DFT results

HSE06 (partly with r²SCAN force constants) + T-matrix and Boltzmann transport gives Sn on In's site in zinc-blende InAs in F-43m (charge +1, no free-carrier scattering, 1e20 defects/cm³) (remark: the same calculation in r2SCAN missed its lab check on dopants that give free carriers; the defect's scattering is probably a little low) a mean defect-induced phonon scattering rate at 0.5 THz of 0.0047 ns⁻¹, a mean defect-induced phonon scattering rate at 1 THz of 0.13 ns⁻¹, a mean defect-induced phonon scattering rate at 1.5 THz of 4.3 ns⁻¹ and a mean defect-induced phonon scattering rate at 2 THz of 12 ns⁻¹.
r²SCAN + T-matrix and Boltzmann transport predicts that Te on C's site in 3C-SiC in F-43m (charge +1, 1 unpaired electron, no free-carrier scattering, 1e20 defects/cm³) (remark: this method missed its lab check on dopants that give free carriers; the defect's scattering is probably a little low; leaves out scattering by the defect's spin or reorientation) has a mean defect-induced phonon scattering rate at 2 THz of 2.1 ns⁻¹, a mean defect-induced phonon scattering rate at 3 THz of 37 ns⁻¹, a mean defect-induced phonon scattering rate at 4 THz of 800 ns⁻¹, a mean defect-induced phonon scattering rate at 6 THz of 71 ns⁻¹, a mean defect-induced phonon scattering rate at 8 THz of 100 ns⁻¹ and a mean defect-induced phonon scattering rate at 12 THz of 110 ns⁻¹.
PBEsol (partly with r²SCAN force constants) + T-matrix and Boltzmann transport predicts that a nitrogen-for-oxygen substitution (N(O)) in sapphire (aluminum oxide) (1×10²⁰ cm⁻³ of defects in the -1 charge state, neglecting phonon-carrier scattering) (remark: the same calculation in r2SCAN missed its lab check on dopants that give free carriers; the defect's scattering is probably a little low) has a mean defect-induced phonon scattering rate at 2 THz of 0.025 ns⁻¹, a mean defect-induced phonon scattering rate at 3 THz of 0.14 ns⁻¹, a mean defect-induced phonon scattering rate at 4 THz of 0.57 ns⁻¹, a mean defect-induced phonon scattering rate at 6 THz of 6.8 ns⁻¹, a mean defect-induced phonon scattering rate at 8 THz of 28 ns⁻¹ and a mean defect-induced phonon scattering rate at 12 THz of 72 ns⁻¹.
r²SCAN + T-matrix and Boltzmann transport predicts that an antimony-for-boron substitution (Sb(B)) in cubic boron nitride (1 × 10²⁰ cm⁻³ defects in the +1 charge state, 1 unpaired electron each, excluding scattering by free carriers) (remark: this method missed its lab check on dopants that give free carriers; the defect's scattering is probably a little low; leaves out scattering by the defect's spin or reorientation) has a mean defect-induced phonon scattering rate at 3 THz of 4.4 ns⁻¹, a mean defect-induced phonon scattering rate at 4 THz of 35 ns⁻¹, a mean defect-induced phonon scattering rate at 6 THz of 610 ns⁻¹, a mean defect-induced phonon scattering rate at 8 THz of 97 ns⁻¹, a mean defect-induced phonon scattering rate at 12 THz of 100 ns⁻¹ and a mean defect-induced phonon scattering rate at 16 THz of 140 ns⁻¹.
PBEsol (partly with r²SCAN force constants) + T-matrix and Boltzmann transport predicts that an antimony-for-gallium substitution (Sb(Ga)) in α-gallium(III) oxide (defect conc. 1E20/cm³, charge 0) (remark: the same calculation in r2SCAN missed its lab check) has a mean defect-induced phonon scattering rate at 1.5 THz of 1.6 ns⁻¹, a mean defect-induced phonon scattering rate at 2 THz of 6.4 ns⁻¹, a mean defect-induced phonon scattering rate at 3 THz of 110 ns⁻¹, a mean defect-induced phonon scattering rate at 4 THz of 83 ns⁻¹, a mean defect-induced phonon scattering rate at 6 THz of 53 ns⁻¹ and a mean defect-induced phonon scattering rate at 8 THz of 110 ns⁻¹.
r²SCAN + T-matrix and Boltzmann transport predicts that a tantalum-for-gallium substitution (Ta(Ga)) in hexagonal gallium nitride (1×10²⁰ cm⁻³ of defects in the +2 charge state, neglecting phonon-carrier scattering) (remark: this method missed its lab check on dopants that give free carriers; the defect's scattering is probably a little low) has a mean defect-induced phonon scattering rate at 1 THz of 0.17 ns⁻¹, a mean defect-induced phonon scattering rate at 1.5 THz of 0.99 ns⁻¹, a mean defect-induced phonon scattering rate at 2 THz of 3.9 ns⁻¹, a mean defect-induced phonon scattering rate at 3 THz of 50 ns⁻¹, a mean defect-induced phonon scattering rate at 4 THz of 87 ns⁻¹ and a mean defect-induced phonon scattering rate at 6 THz of 47 ns⁻¹.
PBEsol (partly with r²SCAN force constants) + T-matrix and Boltzmann transport gives iridium on a lattice site (Ir(Si)) in diamond cubic silicon (uncharged, spin moment 1 μ_B per defect, 1e20 defects per cm³) (remark: the same calculation in r2SCAN missed its lab check; leaves out scattering by the defect's spin or reorientation; rough, as its electronic state depends on the k-points) a mean defect-induced phonon scattering rate at 1 THz of 3.4 ns⁻¹, a mean defect-induced phonon scattering rate at 1.5 THz of 67 ns⁻¹, a mean defect-induced phonon scattering rate at 2 THz of 600 ns⁻¹, a mean defect-induced phonon scattering rate at 3 THz of 170 ns⁻¹, a mean defect-induced phonon scattering rate at 4 THz of 110 ns⁻¹ and a mean defect-induced phonon scattering rate at 6 THz of 100 ns⁻¹.
r²SCAN + T-matrix and Boltzmann transport predicts that a platinum-for-silicon substitution (Pt(Si)) in beta-silicon nitride (1×10²⁰ cm⁻³ defects in the -4 charge state, Pt displaced from the lattice site on relaxation, without phonon–carrier scattering) (remark: this method missed its lab check on dopants that give free carriers; the defect's scattering is probably a little low; this method makes the pure crystal's conductivity far too high) has a mean defect-induced phonon scattering rate at 2 THz of 54 ns⁻¹, a mean defect-induced phonon scattering rate at 3 THz of 320 ns⁻¹, a mean defect-induced phonon scattering rate at 4 THz of 340 ns⁻¹, a mean defect-induced phonon scattering rate at 6 THz of 170 ns⁻¹, a mean defect-induced phonon scattering rate at 8 THz of 240 ns⁻¹ and a mean defect-induced phonon scattering rate at 12 THz of 250 ns⁻¹.
HSE06 (partly with r²SCAN force constants) + T-matrix and Boltzmann transport gives gold on a lattice site (Au(Ge)) in diamond-cubic germanium in #227 (1×10²⁰ cm⁻³ of defects in the -1 charge state, neglecting phonon-carrier scattering) (remark: the same calculation in r2SCAN missed its lab check on dopants that give free carriers; rough, as its electronic state depends on the k-points; the force constants are rough) a mean defect-induced phonon scattering rate at 0.5 THz of 0.51 ns⁻¹, a mean defect-induced phonon scattering rate at 1 THz of 23 ns⁻¹, a mean defect-induced phonon scattering rate at 1.5 THz of 270 ns⁻¹, a mean defect-induced phonon scattering rate at 2 THz of 130 ns⁻¹, a mean defect-induced phonon scattering rate at 3 THz of 82 ns⁻¹ and a mean defect-induced phonon scattering rate at 4 THz of 32 ns⁻¹.
r²SCAN + T-matrix and Boltzmann transport gives a magnesium-for-gallium substitution (Mg(Ga)) in zinc-blende gallium antimonide in #216 (1×10²⁰ cm⁻³ of defects in the -1 charge state, neglecting phonon-carrier scattering) (remark: this method missed its lab check on dopants that give free carriers; the defect's scattering is probably a little low) a mean defect-induced phonon scattering rate at 0.5 THz of 0.076 ns⁻¹, a mean defect-induced phonon scattering rate at 1 THz of 2.0 ns⁻¹, a mean defect-induced phonon scattering rate at 1.5 THz of 31 ns⁻¹, a mean defect-induced phonon scattering rate at 2 THz of 26 ns⁻¹ and a mean defect-induced phonon scattering rate at 3 THz of 4.0 ns⁻¹.
PBEsol (partly with r²SCAN force constants) + T-matrix and Boltzmann transport predicts that a hydrogen-for-arsenic substitution (H(As)) in zinc-blende boron arsenide (neutral, H relaxed off-center, defect concentration 1 × 10²⁰ cm⁻³) (remark: the same calculation in r2SCAN missed its lab check; from a small supercell, whose images affect the defect strongly) has a mean defect-induced phonon scattering rate at 1.5 THz of 1.5 ns⁻¹, a mean defect-induced phonon scattering rate at 2 THz of 5.1 ns⁻¹, a mean defect-induced phonon scattering rate at 3 THz of 37 ns⁻¹, a mean defect-induced phonon scattering rate at 4 THz of 110 ns⁻¹, a mean defect-induced phonon scattering rate at 6 THz of 93 ns⁻¹ and a mean defect-induced phonon scattering rate at 8 THz of 77 ns⁻¹.
HSE06 (partly with r²SCAN force constants) + T-matrix and Boltzmann transport gives a bromine-for-nitrogen substitution (Br(N)) in wurtzite aluminum nitride (1×10²⁰ cm⁻³ of defects in the +2 charge state, neglecting phonon-carrier scattering) (remark: the same calculation in r2SCAN missed its lab check on dopants that give free carriers; the defect's scattering is probably a little low) a mean defect-induced phonon scattering rate at 2 THz of 1.3 ns⁻¹, a mean defect-induced phonon scattering rate at 3 THz of 16 ns⁻¹, a mean defect-induced phonon scattering rate at 4 THz of 300 ns⁻¹, a mean defect-induced phonon scattering rate at 6 THz of 100 ns⁻¹, a mean defect-induced phonon scattering rate at 8 THz of 150 ns⁻¹ and a mean defect-induced phonon scattering rate at 12 THz of 140 ns⁻¹.
HSE06 (partly with r²SCAN force constants) + T-matrix and Boltzmann transport predicts that As on Mg's site in MgO in Fm-3m (charge +1, no free-carrier scattering, 1e20 defects/cm³) (remark: the same calculation in r2SCAN missed its lab check on dopants that give free carriers; the defect's scattering is probably a little low) has a mean defect-induced phonon scattering rate at 2 THz of 0.56 ns⁻¹, a mean defect-induced phonon scattering rate at 3 THz of 9.2 ns⁻¹, a mean defect-induced phonon scattering rate at 4 THz of 360 ns⁻¹, a mean defect-induced phonon scattering rate at 6 THz of 60 ns⁻¹, a mean defect-induced phonon scattering rate at 8 THz of 80 ns⁻¹ and a mean defect-induced phonon scattering rate at 12 THz of 140 ns⁻¹.
HSE06 (partly with r²SCAN force constants) + T-matrix and Boltzmann transport predicts that a manganese interstitial (Mn(i)) in cubic diamond (carbon) (1×10²⁰ cm⁻³ of defects in the +1 charge state, neglecting phonon-carrier scattering) (remark: the same calculation in r2SCAN missed its lab check on dopants that give free carriers; from a small supercell, whose images affect the defect strongly) has a mean defect-induced phonon scattering rate at 4 THz of 19 ns⁻¹, a mean defect-induced phonon scattering rate at 6 THz of 820 ns⁻¹, a mean defect-induced phonon scattering rate at 8 THz of 270 ns⁻¹, a mean defect-induced phonon scattering rate at 12 THz of 300 ns⁻¹, a mean defect-induced phonon scattering rate at 16 THz of 210 ns⁻¹ and a mean defect-induced phonon scattering rate at 24 THz of 190 ns⁻¹.
HSE06 (partly with r²SCAN force constants) + T-matrix and Boltzmann transport gives a phosphorus-for-gallium substitution (P(Ga)) in ZB gallium arsenide (1×10²⁰ cm⁻³ of defects in the +2 charge state, neglecting phonon-carrier scattering) (remark: the same calculation in r2SCAN missed its lab check on dopants that give free carriers; the defect's scattering is probably a little low) a mean defect-induced phonon scattering rate at 0.5 THz of 0.0071 ns⁻¹, a mean defect-induced phonon scattering rate at 1 THz of 0.13 ns⁻¹, a mean defect-induced phonon scattering rate at 1.5 THz of 0.98 ns⁻¹, a mean defect-induced phonon scattering rate at 2 THz of 12 ns⁻¹, a mean defect-induced phonon scattering rate at 3 THz of 59 ns⁻¹ and a mean defect-induced phonon scattering rate at 4 THz of 5.5 ns⁻¹.
r²SCAN + T-matrix and Boltzmann transport predicts that an antimony-for-germanium substitution (Sb(Ge)) in rutile germania in #136 (1×10²⁰ cm⁻³ of defects in the +1 charge state, neglecting phonon-carrier scattering) (remark: this method missed its lab check on dopants that give free carriers; the defect's scattering is probably a little low) has a mean defect-induced phonon scattering rate at 1.5 THz of 0.14 ns⁻¹, a mean defect-induced phonon scattering rate at 2 THz of 0.44 ns⁻¹, a mean defect-induced phonon scattering rate at 3 THz of 2.7 ns⁻¹, a mean defect-induced phonon scattering rate at 4 THz of 27 ns⁻¹, a mean defect-induced phonon scattering rate at 6 THz of 29 ns⁻¹ and a mean defect-induced phonon scattering rate at 8 THz of 24 ns⁻¹.
r²SCAN + T-matrix and Boltzmann transport gives an arsenic-for-phosphorus substitution (As(P)) in cubic indium phosphide in #216 (defect conc. 1E20/cm³, charge 0) (remark: this method missed its lab check) a mean defect-induced phonon scattering rate at 0.5 THz of 0.0086 ns⁻¹, a mean defect-induced phonon scattering rate at 1 THz of 0.24 ns⁻¹, a mean defect-induced phonon scattering rate at 1.5 THz of 5.6 ns⁻¹, a mean defect-induced phonon scattering rate at 2 THz of 18 ns⁻¹ and a mean defect-induced phonon scattering rate at 3 THz of 8.7 ns⁻¹.
PBEsol (partly with r²SCAN force constants) + T-matrix and Boltzmann transport predicts that a copper interstitial (Cu(i)) in c-indium(III) oxide (1×10²⁰ cm⁻³ of defects in the +1 charge state, neglecting phonon-carrier scattering) (remark: the same calculation in r2SCAN missed its lab check on dopants that give free carriers; the defect's scattering is probably a little low; rough, as an atom is too loosely held to be harmonic) has a mean defect-induced phonon scattering rate at 0.5 THz of 1.7 ns⁻¹, a mean defect-induced phonon scattering rate at 1 THz of 270 ns⁻¹, a mean defect-induced phonon scattering rate at 1.5 THz of 160 ns⁻¹, a mean defect-induced phonon scattering rate at 2 THz of 52 ns⁻¹, a mean defect-induced phonon scattering rate at 3 THz of 73 ns⁻¹ and a mean defect-induced phonon scattering rate at 4 THz of 71 ns⁻¹.
HSE06 (partly with r²SCAN force constants) + T-matrix and Boltzmann transport gives a hafnium-for-zinc substitution (Hf(Zn)) in indium gallium zinc oxide (ZnInGaO4) in #160 (modeled as ordered, q = +2 defects at 1E20/cm³, no phonon scattering by electrons or holes) (remark: the same calculation in r2SCAN missed its lab check on dopants that give free carriers; the defect's scattering is probably a little low; the real, disordered material conducts heat much less well) a mean defect-induced phonon scattering rate at 0.5 THz of 0.026 ns⁻¹, a mean defect-induced phonon scattering rate at 1 THz of 0.47 ns⁻¹, a mean defect-induced phonon scattering rate at 1.5 THz of 3.0 ns⁻¹, a mean defect-induced phonon scattering rate at 2 THz of 16 ns⁻¹, a mean defect-induced phonon scattering rate at 3 THz of 67 ns⁻¹ and a mean defect-induced phonon scattering rate at 4 THz of 57 ns⁻¹.
PBEsol (partly with r²SCAN force constants) + T-matrix and Boltzmann transport gives a phosphorus-for-tin substitution (P(Sn)) in rutile tin dioxide (1×10²⁰ cm⁻³ of defects in the +1 charge state, neglecting phonon-carrier scattering) (remark: the same calculation in r2SCAN missed its lab check on dopants that give free carriers; the defect's scattering is probably a little low) a mean defect-induced phonon scattering rate at 1.5 THz of 1.2 ns⁻¹, a mean defect-induced phonon scattering rate at 2 THz of 4.0 ns⁻¹, a mean defect-induced phonon scattering rate at 3 THz of 47 ns⁻¹, a mean defect-induced phonon scattering rate at 4 THz of 67 ns⁻¹, a mean defect-induced phonon scattering rate at 6 THz of 100 ns⁻¹ and a mean defect-induced phonon scattering rate at 8 THz of 130 ns⁻¹.
HSE06 (partly with r²SCAN force constants) + T-matrix and Boltzmann transport gives Nb on Ge's site in zinc-blende GeSi in F-43m (ordered model, charge +1, Nb relaxed off the site, no free-carrier scattering, 1e20 defects/cm³) (remark: the same calculation in r2SCAN missed its lab check on dopants that give free carriers; from a small supercell, whose images affect the defect strongly; the real, disordered material conducts heat much less well) a mean defect-induced phonon scattering rate at 0.5 THz of 0.033 ns⁻¹, a mean defect-induced phonon scattering rate at 1 THz of 0.58 ns⁻¹, a mean defect-induced phonon scattering rate at 1.5 THz of 3.8 ns⁻¹, a mean defect-induced phonon scattering rate at 2 THz of 21 ns⁻¹, a mean defect-induced phonon scattering rate at 3 THz of 91 ns⁻¹ and a mean defect-induced phonon scattering rate at 4 THz of 74 ns⁻¹.
PBEsol (partly with r²SCAN force constants) + T-matrix and Boltzmann transport predicts that a nickel interstitial (Ni(i)) in B3 aluminum arsenide (defect conc. 1E20/cm³, charge 0) (remark: the same calculation in r2SCAN missed its lab check; rough, as an atom is too loosely held to be harmonic) has a mean defect-induced phonon scattering rate at 0.5 THz of 0.026 ns⁻¹, a mean defect-induced phonon scattering rate at 1 THz of 0.71 ns⁻¹, a mean defect-induced phonon scattering rate at 1.5 THz of 45 ns⁻¹, a mean defect-induced phonon scattering rate at 2 THz of 75 ns⁻¹, a mean defect-induced phonon scattering rate at 3 THz of 68 ns⁻¹ and a mean defect-induced phonon scattering rate at 4 THz of 75 ns⁻¹.
r²SCAN + T-matrix and Boltzmann transport gives N on O's site in wurtzite BeO in P63mc (charge -1, no free-carrier scattering, 1e20 defects/cm³) (remark: this method missed its lab check on dopants that give free carriers; the defect's scattering is probably a little low; the change in the bonds probably reaches beyond the atoms calculated) a mean defect-induced phonon scattering rate at 3 THz of 0.026 ns⁻¹, a mean defect-induced phonon scattering rate at 4 THz of 0.11 ns⁻¹, a mean defect-induced phonon scattering rate at 6 THz of 0.74 ns⁻¹, a mean defect-induced phonon scattering rate at 8 THz of 2.6 ns⁻¹, a mean defect-induced phonon scattering rate at 12 THz of 22 ns⁻¹ and a mean defect-induced phonon scattering rate at 16 THz of 28 ns⁻¹.
HSE06 (partly with r²SCAN force constants) + T-matrix and Boltzmann transport predicts that a magnesium-for-zirconium substitution (Mg(Zr)) in monoclinic zirconium dioxide in #14 (1×10²⁰ cm⁻³ of defects in the -2 charge state, neglecting phonon-carrier scattering) (remark: the same calculation in r2SCAN missed its lab check on dopants that give free carriers; the defect's scattering is probably a little low; the host's anharmonic force constants fit less well than usual) has a mean defect-induced phonon scattering rate at 1.5 THz of 3.8 ns⁻¹, a mean defect-induced phonon scattering rate at 2 THz of 13 ns⁻¹, a mean defect-induced phonon scattering rate at 3 THz of 68 ns⁻¹, a mean defect-induced phonon scattering rate at 4 THz of 86 ns⁻¹, a mean defect-induced phonon scattering rate at 6 THz of 100 ns⁻¹ and a mean defect-induced phonon scattering rate at 8 THz of 100 ns⁻¹.